Task: estimate the PBEsol result for ordered Pd2Ge0.5Sn0.5 in P-6m2.
Answer: formation energy -0.47 eV/atom

Task: estimate the HSE06@PBE result for Cl6Pb2Sr in I4/mmm.
Answer: calculated smallest direct gap 3.270 eV

Q: What does r2SCAN+rVV10 give for B4In2N3Sb3 in P3m1?
A: The density of states within about 0.4 eV of the Fermi level is 0.169 states/eV per atom.

Q: What does vdW-DF-C09 give for AlBiMg10 in C2 (remark: doubtful: the k-mesh, or the interpolation on it, may be too coarse)?
A: The density of states within about 0.4 eV of the Fermi level is 0.428 states/eV per atom.

Task: estimate the PBE+U result for EuO4Sc2 in Pnma.
Answer: volume 12.8 Å³/atom

Task: estimate the r²SCAN result for Ba4RuCrO8 in P4/mmm.
Answer: largest spin moment on one atom 2.520 μB

Task: estimate the PET-OMat-S (machine-learned potential) result for O6ReW in P4/mmm.
Answer: shear modulus (Hill average) 134.7 GPa, Young's modulus (Hill average) 337.2 GPa, elastic constant C11 601.2 GPa, elastic constant C12 41.64 GPa, elastic constant C13 37.72 GPa and elastic constant C33 597.9 GPa

Q: What does PBE give for ordered Hf0.5Ti0.5O2 in P2_12_12 (biaxially strained by -1% in the (001) plane)?
A: The volume is 11.3 Å³/atom.